[PBE+D3(BJ)] Hf4Se4Te3S in P3m1, trigonal, ultrathin sheet, 2-layer stack: average nearest-neighbor distance = 2.672 Å, z_max − z_min of the atomic positions = 9.819 Å, mean interlayer d-spacing = 6.383 Å
[SevenNet-0 (machine-learned potential)] alpha-quartz SiO2 in P3121, (0001) surface, 7.4 Å film: surface energy per unit area = 2.21 J/m^2 [measured: SiO2 (quartz, P3121): mean surface energy = 0.78 J/m² (powder)]
[PBE+D3(BJ)] AlIn3N4 in P3m1, trigonal (remark: doubtful: the cell and its end members may not have kept one structure): mixing enthalpy with respect to P63mc AlN and P63mc InN = 103.0 meV per atom
[r2SCAN] Si2GeSn in P3m1, trigonal, neutral Si-on-Sn antisite, simulation box of 36 atoms: average outward displacement of the defect's nearest neighbors = -0.172 Å, greatest distance moved by any host atom = 0.177 Å
[PBEsol] PtNiSi2(100) in Pmn21, orthorhombic, film 3.5 angstroms in thickness: surface energy per unit area = 1.87 J/m^2
[MACE-MPA-0+D3(BJ) (machine-learned potential)] AlBN2 in P-4m2, tetragonal, neutral Al vacancy, biaxially strained by -1.2% in the (001) plane, supercell of 64 atoms, pure-element chemical potentials: defect formation enthalpy ΔHf = 4.35 eV
[PBEsol] PtAg3 in Pm-3m, cubic, neutral Ag vacancy, simulation box of 32 atoms: density of states within about 0.4 eV of the Fermi energy = 0.348 states/eV per atom
[optB86b-vdW] SnGe2 in P3m1, neutral Ge vacancy (next to 1 Ge and 3 Sn), 24-atom cell: density of states within about 0.4 eV of the Fermi energy = 0.265 states/eV per atom
[PBEsol] FeMoSi2, slab cut parallel to the (001) plane, thickness ≈ 9 Å, indices referred to the ordered cell: length of lattice vector a = 4.621 Å, b lattice parameter = 4.650 Å, average nearest-neighbor distance = 2.351 Å, z_max − z_min of the atomic positions = 8.008 Å
[WC] Sc2F3Br3, Se on the Br site in a sheet, 1 out of 12 (remark: doubtful): ionization energy = 5.84 eV
[revPBE] NaLiTaNbO6 in R3: directional harmonic mean hole mass ⟨1/mh*⟩⁻¹ = 3.211 m_0
[HSE06] Ge2TeSe, ultrathin sheet: calculated band-gap energy = 1.33 eV
[PBE+D3(BJ)] PdTaNbS6 in Cm, monoclinic: length of lattice vector a = 11.56 Å, b lattice parameter = 3.240 Å, c = 9.820 Å
[PET-OMat-S+D3(BJ) (machine-learned potential)] InAl3O6 in R3, rhombohedral, Cd on the In site, 1 out of 4: energy of substitution = 2.27 eV
[PBE] InGa2As3(010) in Imm2, orthorhombic, film 18.7 angstroms in thickness: calculated band-gap energy = 0.46 eV
[LDA] Cu4Br3Cl in P-43m: longitudinal wave velocity of the polycrystalline aggregate = 3.788 km/s, shear sound speed (polycrystalline) = 1.375 km/s, elastic-constant Debye temperature TD = 169.9 K